Simulation summary

interstitial H at the asymmetric 52.2° grain boundary (3 -4 0)/(2 -11 10) (Σ75) in fcc Cu, site ranked 2 of 151 from the most stable by a learned potential, 1.04 solute atoms per nm² by RPBE (remark: not checked against measurements) → segregation energy, E_seg = E(segregated) − E(most stable site in bulk Cu) -0.20 eV